DFT results

When UIrSi3 in I4mm is calculated with r²SCAN, the volume-specific absorption cross-section σ_abs/V of a small sphere in H₂O (400–700 nm) is 10 μm²/μm³ and the volume-specific absorption cross-section σ_abs/V of a small sphere in H₂O (700–1350 nm) is 4.8 μm²/μm³.
We ran r²SCAN shifted to the HSE06 gap on RuSeS in Pmn21 and found that its theoretical optical absorption onset relative to E_g is 0.58 eV, its threshold energy for direct absorption of 10 per micrometer is 2.34 eV, its α at 589 nm (direct transitions only) is 0.86 per μm and its maximum theoretical PV efficiency for a 0.5-micrometer-thick absorber (direct absorption only) is 13.6 %.
When Hg(ClO3)(OH) in Pbcm is calculated with r²SCAN+rVV10, the magnitude of the Cl quadrupole coupling constant is 56.9 MHz and the Cl NQR frequency ν_NQR (highest line) is 28.5 MHz.
When NiPt2Au in P4/mmm is calculated with r²SCAN, the CIE L* is 86, the a* value is -1, the CIE b* is 5 and the chroma C* is 6.
When La5AuIn4 in P4/mmm is calculated with r²SCAN, the V/N is 30.1 Å³ per atom.
When PaGeO4Cl in C2/m is calculated with r²SCAN, the average Bader volume per Pa atom is 15.5 Å^3, the average Bader volume per Ge atom is 8.0 Å^3, the average Bader volume per O atom is 15.1 Å^3 and the average Bader volume per Cl atom is 28.4 Å^3.
We ran r²SCAN on KAlH3 in Imm2 and found that its hull distance is 43 meV/atom, its crystal binding energy relative to isolated atoms is 2.53 eV per atom and its mass per unit volume is 1.26 g/cm3.
When Ba8Al10O5(BO3)12 in P-1 is calculated with r²SCAN, the elastic constant C45 is 0.2 GPa, the elastic constant C46 is 5.1 GPa and the elastic constant C56 is 8.3 GPa.